First-principles data

[r2SCAN] MAX-phase Zr2InN, S_N defect, 1 out of 8: substitution energy E_sub = 1.36 eV